Formula; Case; Functional; Remark; Length of the Cl–Hf bond formed in the reaction, in the product geometry [angstrom]
F-terminated m-HfO2(-111) (18.3 F nm⁻²); ligand transfer F* + PCl3 → Cl* + PFCl2, which hands Cl to a top Hf atom (originally bonded to 5 F and 3 O), lateral cell area of 1.31 nm²; r²SCAN+rVV10; "other bonds change too; the product has a lower form; the starting site has a lower form; the surface is metastable, as it has a lower form"; 2.60